Simulation summary

K₂H₂Po (C2/c) by r²SCAN shifted to the HSE06 gap + SOC => refractive index at 589 nm (at 31° from a) 2.13, refractive index at 589 nm (along b) 2.19, refractive index at 589 nm (at 52° from c) 2.20
KNiPuF6 (P312) by r²SCAN+U shifted to the HSE06 gap => refractive index at 589 nm (across c) 1.47, refractive index at 589 nm (along c) 1.43
ordered Ba₀.₂₅Ca₀.₇₅S (P6₃/mmc) by r²SCAN+rVV10 shifted to the HSE06 gap => refractive index at 589 nm (across c) 2.22, refractive index at 589 nm (along c) 2.26
TbGdO₂Br₂ (P4mm) by r²SCAN+rVV10 shifted to the HSE06 gap => refractive index at 589 nm (across c) 2.06, refractive index at 589 nm (along c) 1.97
Pb₃RbCl₇ (C2/m) by r²SCAN+rVV10 shifted to the HSE06 gap => refractive index at 589 nm (at 7° from c) 2.05, refractive index at 589 nm (nearly perpendicular to the bc plane) 2.07, refractive index at 589 nm (along b) 2.15
ZnAl₂Se₄O₁₂ (Pc) by r²SCAN shifted to the HSE06 gap => refractive index at 589 nm (along b) 1.84, refractive index at 589 nm (at 24° from c) 1.85, refractive index at 589 nm (at 23° from a) 1.88
Fe₂Mn₂Li₈O₁₁ (P1) by r²SCAN+U shifted to the HSE06 gap => refractive index at 589 nm (at 25° from a) 2.08, refractive index at 589 nm (at 12° from b) 2.22, refractive index at 589 nm (at 40° from c) 2.26
Mn₅(SO₃)₂(SO₄)(OH)₄·2H₂O (P2₁/m) by r²SCAN+U shifted to the HSE06 gap => refractive index at 589 nm (at 34° from c) 1.68, refractive index at 589 nm (at 45° from a) 1.69, refractive index at 589 nm (along b) 1.70
bismuth diselenide (C2/m) by r²SCAN+rVV10 shifted to the HSE06 gap => refractive index at 589 nm (at 16° from c) 3.77, refractive index at 589 nm (along b) 3.92, refractive index at 589 nm (at 11° from a) 5.23
BaCs₂I₂Cl₂ (I4/mmm) by r²SCAN+rVV10 shifted to the HSE06 gap => refractive index at 589 nm (across c) 1.71, refractive index at 589 nm (along c) 1.76
C₁₂H₂₈O₄P₂Se₄ (P-1) by r²SCAN+rVV10 shifted to the HSE06 gap => refractive index at 589 nm (at 49° from b) 1.67, refractive index at 589 nm (nearly perpendicular to the bc plane) 1.72, refractive index at 589 nm (at 41° from c) 2.14
Rb2PbPuS4 (P2/m) by r²SCAN+rVV10 shifted to the HSE06 gap => refractive index at 589 nm (along b) 2.33, refractive index at 589 nm (at 43° from c) 2.38, refractive index at 589 nm (at 25° from a) 2.64
PaCa₂K₃Te₆ (C2/m) by r²SCAN shifted to the HSE06 gap + SOC => refractive index at 589 nm (perpendicular to the ab plane) 2.51, refractive index at 589 nm (along b) 2.72, refractive index at 589 nm (along a) 2.72
Rb(UO₂)₂(C₂O₄)₂(OH)·2H₂O (P2₁/m) by r²SCAN+U shifted to the HSE06 gap => refractive index at 589 nm (along b) 1.63, refractive index at 589 nm (at 41° from a) 1.65, refractive index at 589 nm (at 35° from c) 1.73
YCe₂Tl₃Se₆ (C2/m) by r²SCAN+rVV10 shifted to the HSE06 gap => refractive index at 589 nm (along a) 2.63, refractive index at 589 nm (along b) 2.63, refractive index at 589 nm (perpendicular to the ab plane) 2.65
SnY₂Se₄ (C2/m) by r²SCAN+rVV10 shifted to the HSE06 gap => refractive index at 589 nm (at 31° from c) 3.33, refractive index at 589 nm (along b) 3.43, refractive index at 589 nm (at 56° from a) 3.50
BaAu2Br8 (I422) by r²SCAN+rVV10 shifted to the HSE06 gap => refractive index at 589 nm (across c) 2.54, refractive index at 589 nm (along c) 3.24
zirconium phosphate sulfate (Cc) by r²SCAN shifted to the HSE06 gap => refractive index at 589 nm (at 53° from a) 1.65, refractive index at 589 nm (along b) 1.66, refractive index at 589 nm (at 19° from c) 1.66
WHCl₆ (P-1) by r²SCAN+U+rVV10 shifted to the HSE06 gap => refractive index at 589 nm (at 30° from c) 2.16, refractive index at 589 nm (at 35° from b) 2.58, refractive index at 589 nm (at 60° from c) 2.78
CuC3NH4I (P-1) by r²SCAN+rVV10 shifted to the HSE06 gap => refractive index at 589 nm (at 25° from a) 2.00, refractive index at 589 nm (at 25° from c) 2.15, refractive index at 589 nm (at 54° from b) 2.39
CaLa2TiO6 (R-3) by r²SCAN shifted to the HSE06 gap => refractive index at 589 nm (across c) 2.15, refractive index at 589 nm (along c) 2.10
sodium plumbate (C2/m) by r²SCAN shifted to the HSE06 gap => refractive index at 589 nm (nearly perpendicular to the ab plane) 2.04, refractive index at 589 nm (along b) 2.11, refractive index at 589 nm (at 3° from a) 2.11
vanadium monoxide (Pmmn) by r²SCAN+U shifted to the HSE06 gap => refractive index at 589 nm (along a) 2.31, refractive index at 589 nm (along b) 2.39, refractive index at 589 nm (along c) 2.43
RbPb2YCl8 (P2/m) by r²SCAN+rVV10 shifted to the HSE06 gap => refractive index at 589 nm (at 32° from c) 1.84, refractive index at 589 nm (at 32° from a) 1.90, refractive index at 589 nm (along b) 1.91